Calculated properties

| Crystal | Case | Method | Remark | net per-cycle Rh growth at 100 °C [atoms/nm²] |
|---|---|---|---|---|
| thermal (plasma-free) ALD of Rh on Rh(111), RhH(PF3)4 + CH3OH chemistry | doses: 10 Pa for 2 s then 100 Pa for 10 s, with 5 s purges | a mean-field microkinetic model on optB88-vdW//rev-vdW-DF2 (worse than guessing on published processes) | this model missed its lab check; unlimited, CVD-like growth from an endless supply of gas, with solid C favoured | 0.25 |